methylated amorphous SiO2 (a model of SiOCH), with 2.8 Si-CH3 and 1.4 OH per nm², carrying the product of O-H* + Mo(C6H6)2 → O-Mo(C6H6)(C6H6·H)*, H2 adsorbed, 1.45 nm² supercell
functional: HSE06-D3(BJ)//r2SCAN+rVV10
remark: not checked against measurements; one patch of a glass that a learned potential made; the slab may have a lower form
adsorption energy for molecular (undissociated) adsorption, negative if favorable: -0.08 eV

clean Ru(0001), dicobalt hexacarbonyl tert-butylacetylene adsorbed on a full inhibitor layer of (dimethylamino)trimethylsilane (bound by SiMe3(NMe2) → SiC5H14N* + ½ H2; 1.9 per nm²), 1.57 nm² supercell
functional: optB88-vdW//r2SCAN+rVV10
remark: not checked against measurements; it binds more strongly between the inhibitors
adsorption energy for molecular (undissociated) adsorption, negative if favorable: -0.82 eV

bare Cu(111), (2,4-dimethylpentadienyl)(ethylcyclopentadienyl)ruthenium adsorbed on a full inhibitor layer of butanethiol (bound by BuSH → C4H9S* + ½ H2; 6.1 per nm²), 1.48 nm² cell
functional: r2SCAN+rVV10
remark: not checked against measurements
adsorption energy for molecular (undissociated) adsorption, negative if favorable: -0.43 eV

amorphous HfO2 with 6.7 OH per 100 Å² of surface, MoCl5 adsorbed on a full inhibitor layer of acetylacetone (enol) (bound by Hacac + OH* → C5H7O2* + H2O; 3.3 per nm²), 1.19 nm² supercell
functional: HSE06-D3(BJ)//r2SCAN+rVV10
remark: not checked against measurements; an electron may have moved between the precursor and the surface; its electronic state is in doubt; one patch of a glass that a learned potential made; the adsorbed precursor is ionized, so this holds only at about one per cell
adsorption energy for molecular (undissociated) adsorption, negative if favorable: -0.88 eV

clean W(110), bis(tert-butylimido)bis(dimethylamido)molybdenum adsorbed on a full inhibitor layer of butanethiol (bound by BuSH → C4H9S* + ½ H2; 6.1 per nm²), 1.48 nm² supercell
functional: rev-vdW-DF2//r2SCAN+rVV10
remark: not checked against measurements
adsorption energy for molecular (undissociated) adsorption, negative if favorable: -0.51 eV

bare TiN(100), dicarbonyl(cyclopentadienyl)(ethyl)ruthenium adsorbed, 1.16 nm² cell
functional: rev-vdW-DF2//r2SCAN+rVV10
remark: not checked against measurements
adsorption energy for molecular (undissociated) adsorption, negative if favorable: -1.28 eV

amorphous Al2O3 with 7.2 OH per nm², bis(tert-butylimido)bis(dimethylamido)molybdenum adsorbed on a full inhibitor layer of acetic acid (bound by AcOH + OH* → C2H3O2* + H2O; 5.4 per nm²), 1.11 nm² cell
functional: r2SCAN+rVV10
remark: not checked against measurements; crowded by its periodic images; one patch of a glass that a learned potential made; the reference layer relaxed to a lower form; the slab has a lower form
adsorption energy for molecular (undissociated) adsorption, negative if favorable: -0.85 eV